DFT results

According to r²SCAN+rVV10, the reaction SiH4(g) → SiH3* + H* (dissociative adsorption) at the two atoms of one dimer (bare Si and bare Si) on clean Si(001)-2×1, calculated in a cell of four dimers (surface supercell of 1.18 nm²) has a Si-Si distance at the transition state (a bond that the reaction forms) of 2.80 Å, a H-Si distance at the transition state (a bond that the reaction forms) of 1.61 Å, a Si-H distance at the transition state (a bond that the reaction breaks) of 1.71 Å and a lower bound on the transition state's imaginary frequency of 168 cm-1.